{"compound": "tetragonal LaAu₄Zn₂", "space_group": "I4/mmm, #139", "method": "r2SCAN meta-GGA", "principal EFG component V_zz at the La site [×10²¹ V/m²]": -2.75, "La quadrupolar asymmetry parameter η_Q": 0.00, "La quadrupolar coupling constant C_Q (absolute value) [MHz]": 13.7, "highest ν_NQR(La) [MHz]": 2.93}
{"compound": "cubic CaY₁₂Co₆", "space_group": "Im3̄, #204", "method": "r2SCAN meta-GGA", "principal EFG component V_zz at the Ca site [×10²¹ V/m²]": 0.00, "principal EFG component V_zz at the Y site [×10²¹ V/m²]": -5.28, "Y quadrupolar asymmetry parameter η_Q": 0.04, "principal EFG component V_zz at the Co site [×10²¹ V/m²]": -3.64, "Co quadrupolar asymmetry parameter η_Q": 0.75, "Co quadrupolar coupling constant C_Q (absolute value) [MHz]": 37.0}
{"compound": "trigonal NaIrTl₂H₆", "space_group": "P3̄m1, #164", "method": "r2SCAN meta-GGA", "principal EFG component V_zz at the H site [×10²¹ V/m²]": 1.15, "H quadrupolar asymmetry parameter η_Q": 0.03, "H quadrupolar coupling constant C_Q (absolute value) [MHz]": 0.079, "highest ν_NQR(H) [MHz]": 0.060}
{"compound": "L12 Pt3In", "space_group": "Pm-3m", "method": "r2SCAN meta-GGA", "principal EFG component V_zz at the In site [×10²¹ V/m²]": 0.00}
{"compound": "monoclinic Y₂RhZn₃", "space_group": "Cm, #8", "method": "r2SCAN meta-GGA", "principal EFG component V_zz at the Rh site [×10²¹ V/m²]": 8.44, "Rh quadrupolar asymmetry parameter η_Q": 0.68}
{"compound": "monoclinic Sc₆P₂TeSe₃", "space_group": "C2/m, #12", "method": "r2SCAN meta-GGA", "principal EFG component V_zz at the P site [×10²¹ V/m²]": -0.45, "P quadrupolar asymmetry parameter η_Q": 0.42, "principal EFG component V_zz at the Te site [×10²¹ V/m²]": 4.21, "Te quadrupolar asymmetry parameter η_Q": 0.09}
{"compound": "rhombohedral InTi₄Te₈", "space_group": "R3̄m, #166", "method": "r2SCAN+rVV10", "principal EFG component V_zz at the In site [×10²¹ V/m²]": -2.55, "In quadrupolar asymmetry parameter η_Q": 0.00, "In quadrupolar coupling constant C_Q (absolute value) [MHz]": 47.6, "highest ν_NQR(In) [MHz]": 7.94}
{"compound": "orthorhombic Ir₂Zn₅Ga", "space_group": "Immm, #71", "method": "r2SCAN meta-GGA", "principal EFG component V_zz at the Ga site [×10²¹ V/m²]": 20.2, "Ga quadrupolar asymmetry parameter η_Q": 0.57, "Ga quadrupolar coupling constant C_Q (absolute value) [MHz]": 83.5, "highest ν_NQR(Ga) [MHz]": 44.0}